HSE06 ΔSCF on r2SCAN geometries predicts that an O atom (neighbours Ga at 1.88 Å (which has 4 O), Zn at 1.99 Å (4 O), Zn at 2.01 Å (4 O), Zn at 2.02 Å (4 O); 2.99 Å from the defect) at an O vacancy holding one H (charge +1; as H on metal; the missing O was bonded to 2 Ga and 1 Zn; nearest metals Ga at 1.8 Å, Zn at 2.2 Å, Ga at 2.9 Å, Zn at 3.1 Å and Zn at 3.2 Å) in In-Ga-Zn oxide (amorphous, 1:1:2 metal atomic ratio) (remark: not checked against measurements; a learned potential made the glass; includes a lasting rearrangement of the glass; without the cell's charged background, about 0.2 eV higher per unit of positive charge) has an oxygen 1s core-level binding energy minus its mean value in the film without defects of 1.18 eV. r2SCAN ΔSCF on HSE06 geometries predicts that an O atom (bonded to 2 Si at 1.62 to 1.71 Å with an angle of 167°; 3.8 Å from the defect's centre; 0.1 Å into the amorphous SiO2 from the interface) at a Si vacancy (charge -1; spin moment 1 μB; 3.4 Å into the Si0.75Ge0.25 from the interface) in a stack of SiO2-capped Si0.75Ge0.25(001) pseudomorphically strained to silicon (remark: atoms' shifts narrowly missed their lab check; one small model of the interface; the alloy is an ordered stand-in; the mean of any spin-split line; atoms move off their sites; a bond of the stack has broken; the defect has rebonded away from its first site) has an O 1s chemical shift from the average binding energy in the bulk-like region of the amorphous SiO2 in the absence of the defect of -1.82 eV. r2SCAN ΔSCF on r2SCAN+rVV10 geometries predicts that a surface O atom (bonded to H and 3 La; 0.3 Å below the adsorbate-free surface's top heavy atom) beside the adsorbed product of the step O-H* + TaCl5 → O-TaCl4* + HCl on hydroxylated hexagonal La2O3(0001) with a surface OH concentration of 10.0 × 10¹⁴ cm⁻² (coverage 0.83 per nm²) (remark: its lab check passed, but had no case like this; one of several forms of this termination; the surface is metastable, as it has a lower form; the substrate's O line converged slowly; the product may have lower forms; a little less sure, as it converged slowly) has an O 1s binding energy shift relative to the substrate peak of 2.10 eV and a screening component of the substrate-referenced oxygen 1s binding-energy shift of 1.28 eV. PBEsol ΔSCF on HSE06 geometries predicts that an O atom (bonded to 3 Zn at 1.94 to 2.08 Å and 1 In at 2.21 Å; 4.9 Å from the defect's centre; 3.3 Å into the amorphous InGaZn4O7 from the interface) at an O vacancy with added N (charge +2; spin moment 1 μB; 0.6 Å into the amorphous HfO2 from the interface) in a stack of amorphous HfO2 on amorphous InGaZn4O7 (remark: atoms' shifts narrowly missed their lab check; one small model of the interface; the mean of any spin-split line; includes a wider rearrangement of the stack) has an O 1s chemical shift from the average binding energy in the bulk-like region of the amorphous InGaZn4O7 in the absence of the defect of 0.30 eV. r2SCAN ΔSCF gives an O atom (neighbours Ga at 2.00 Å (which has 6 O), In at 2.14 Å (6 O), In at 2.19 Å (6 O), In at 2.25 Å (5 O)) in In-Ga-Zn oxide (amorphous, 5:1:3 metal atomic ratio) (defect-free, quenched sample 6) (remark: not checked against measurements; a learned potential made the glass) an oxygen 1s core-level binding energy minus its mean value in the film without defects of 0.03 eV. HSE06 ΔSCF gives an O atom (bonded to 3 Si at 1.77 to 1.87 Å; 0.7 Å from the defect's centre; 3.2 Å into the amorphous Si2N2O from the interface) at an N vacancy (charge +1; 2.7 Å into the amorphous Si2N2O from the interface) in a stack of Si(001)–Si2N2O interface (remark: atoms' shifts narrowly missed their lab check; one small model of the interface; atoms move off their sites) an O 1s chemical shift from the average binding energy in the bulk-like region of the amorphous Si2N2O in the absence of the defect of 2.00 eV. r2SCAN ΔSCF on HSE06 geometries gives an O atom (bonded to 3 Hf at 2.00 to 2.21 Å; 3.5 Å from the defect's centre; 4.4 Å into the amorphous Hf0.5Zr0.5O2 from the interface) at interstitial H (charge -1; 3.0 Å into the amorphous Hf0.5Zr0.5O2 from the interface) in a stack of amorphous SiO2 with an amorphous Hf0.5Zr0.5O2 overlayer (remark: atoms' shifts narrowly missed their lab check; one small model of the interface) an O 1s chemical shift from the average binding energy in the bulk-like region of the amorphous Hf0.5Zr0.5O2 in the absence of the defect of -0.49 eV. r2SCAN ΔSCF predicts that an O atom (of a hydroxyl; neighbours Ga at 1.92 Å (which has 4 O), In at 2.17 Å (6 O), In at 2.46 Å (6 O); H at 0.998 Å; 1.0 Å from the defect) at interstitial H (charge +1; as a hydroxyl; nearest metals Ga at 2.5 Å, In at 2.6 Å, Ga at 2.6 Å, In at 2.7 Å and In at 2.8 Å) in amorphous In-Ga-Zn oxide (In:Ga:Zn = 3:2:1) (remark: a learned potential made the glass; without the cell's charged background, about 0.2 eV higher per unit of positive charge) has an oxygen 1s core-level binding energy minus its mean value in the film without defects of 1.46 eV.